DFT results

V2MoMn, (110) film, about 8 Å thick | PBEsol | E_vac − E_F: 4.78 eV
YIrSi (Pnma), (010) surface, 8.4 Å film | r²SCAN | E_vac − E_F: 3.71 eV
Pt3Al2 (P63/mmc), (0001) surface, 19.4 Å film | HSE06 | E_vac − E_F: 4.80 eV
(110)-oriented AlNiGe surface (F-43m), 3.9 Å thin film | HSEsol (remark: doubtful) | E_vac − E_F: 4.80 eV
(110)-oriented ZnSc2Mg surface (P4/mmm), 9.4 Å thin film | optB86b-vdW | E_vac − E_F: 3.78 eV
(110)-oriented AuSc4Se3 surface (P2/c), 9.8 Å thin film | PBEsol | E_vac − E_F: 3.30 eV
(101)-oriented TaMgN2 surface (I41/amd), 11.5 Å thin film | r2SCAN+SOC | E_vac − E_F: 2.99 eV
(110)-oriented AlPdZr2 surface (P4/mmm), 8.5 Å thin film | HSE06 | E_vac − E_F: 3.81 eV
(100)-oriented Cu2CeSi2 surface (I4/mmm), 8.1 Å thin film | HSE06 | E_vac − E_F: 3.88 eV
IrLaMgGe2, (100) film, ca. 12 Å thick, outermost lanthanum exchanged for yttrium | HISS | E_vac − E_F: 3.88 eV
InSnBi, (100) film, about 9 Å thick, with Hg for the outermost In | vdW-DF | E_vac − E_F: 3.68 eV
(110)-oriented Ag8Au surface (I4/mmm), 18.2 Å thin film | LDA | E_vac − E_F: 4.71 eV
(10-10)-oriented GaNi2La surface (P63/mmc), 14.4 Å thin film | PBEsol | E_vac − E_F: 3.44 eV
YIr4Ga6, (001) film, about 9 Å thick (on the ordered crystal's own axes) | sX-LDA (remark: doubtful: this k-mesh is coarse for a metal) | E_vac − E_F: 4.63 eV
(001)-oriented Al2Pd8Hf surface (Immm), 12.2 Å thin film | HISS (remark: doubtful) | E_vac − E_F: 4.68 eV
(101)-oriented AlRh5Ti4 surface (P4/mmm), 5.7 Å thin film | HSE06 | E_vac − E_F: 4.02 eV